compound, symmetry, method, remark, "lattice thermal conductivity anisotropy ratio κ_max/κ_min at 300 K (BTE, r2SCAN)", lowest principal lattice thermal conductivity at 300 K from the phonon Boltzmann equation with r2SCAN force constants [W/(m·K)], "isotropic average of the lattice thermal conductivity tensor at 300 K (Boltzmann transport, r2SCAN meta-GGA) [W/(m·K)]"
La3Au3BiSb3, R3m, Boltzmann equation in r2SCAN, "without scattering by electrons; metallic, and in good metals electrons carry most of the heat; the lattice part leaves out scattering by electrons, so may be too high", 2.74, 0.32, 0.69
Ra₂HgSn, Amm2, Boltzmann equation in r2SCAN, "without scattering by electrons; metallic, and in good metals electrons carry most of the heat; the lattice part leaves out scattering by electrons, so may be too high", 1.38, 0.61, 0.72